Simulation summary

crystal; space group; system; observed; method; remark; VBM depth below vacuum [eV]
As2Se3; C2/m; sheet, 2 layers; -; PBE+D3(BJ); -; 5.1
InKS2(110) surface; I-42d, #122; 7.6 Å slab; -; DFT-PBE; -; 5.0
GaBa3N3; -; thin film exposing the (0001) face, ~8 Å thick, indexed on the ordered crystal's axes, outermost Ga replaced by Al; -; DFT-r2SCAN; -; 2.9
anatase-type SnO2(110) surface; -; 4.3 Å slab; SnO2 (P42/mnm): ionisation energy = 8.6 eV; DFT-PBE; -; 6.1
ordered ZnS0.25Se0.75(11-20) surface; R3m, #160; 3.9 Å slab; -; DFT-PBEsol; -; 5.9
SnPb4S2Te3(11-20) surface; R-3m, #166; 4.4 Å slab; -; HSE03; -; 5.0
SnSb2Te4; R-3m, #166; two-dimensional structure, 2L; -; rVV10; -; 4.9
Si2CN4(100) surface; Aea2, #41; 5.5 Å slab; -; DFT (LDA); -; 6.7
CuPt-ordered Ga2PAs; R3m; (11-20) surface, 5.9 Å film; -; SCAN; -; 5.4
HfSn2S6; C2/m; sheet, 1 layer; -; PBE+D3(BJ); -; 6.6
SnSi2Ge3(11-20) surface; P3m1, #156; H-passivated thin film, t = 4.0 Å; -; DFT-r2SCAN; -; 5.1
Ga4InAlAs6(010) surface; Cm, #8; 18.2 Å slab; -; DFT-PBEsol; -; 5.0
Mg2Si; -; (111) film, about 15 Å thick; -; HSE06@PBE; -; 3.5
ordered Mo0.5W0.5S2; Cm, #8; two-dimensional structure, 2L; -; PBE+D3(BJ); doubtful; 5.3
ordered Ga0.5Al0.5N(11-20) surface; P3m1, #156; 7.9 Å slab; -; DFT-PBEsol; -; 5.8
AlP; -; sheet; -; DFT-r2SCAN; -; 5.5
Sr2NiWO6; I4/m; (100) surface, 5.6 Å film; -; DFT-PBE; not the ground state; 4.2
SnSi2(11-20) surface; P3m1, #156; H-passivated thin film, t = 8.2 Å; -; DFT-PBE; -; 4.6
ZrHfN2Cl2; R3m, #160; two-dimensional structure, 1L nanosheet; -; DFT-PBE; doubtful; 6.9
wurtzite ZnSe(10-10) surface; P63mc, #186; 10.3 Å slab; ZnSe (F-43m): ionisation energy = 6.7 eV (sum of band gap and electron affinity); DFT (LDA); -; 5.6
Sn5MgO6; Cm, #8; two-dimensional structure, 2L; -; HSE03; doubtful; 5.2
Zr2MgO5(001) surface; Cmcm, #63; 5.2 Å slab; -; PBE+rVV10L; -; 5.4
SnCd2O4(010) surface; Pbam, #55; 10.0 Å slab; -; DFT-PBEsol; -; 6.0
GaIn3TeSe3; Cm, #8; two-dimensional structure, 2L; -; PBEsol+D3(BJ); doubtful; 5.7